Computed values

HSE06 + spin-orbit coupling predicts that C14 HfAl2 in P63/mmc has a Seebeck coefficient along a at zero doping and T = 300 K of -18 uV/K, a Seebeck coefficient along a at zero doping and T = 600 K of -3 uV/K, a Seebeck coefficient along a at zero doping and T = 900 K of -1 uV/K, a c-axis Seebeck coefficient α_c (undoped, T = 600 K) of -1 uV/K and a c-axis Seebeck coefficient α_c (undoped, T = 900 K) of -6 uV/K.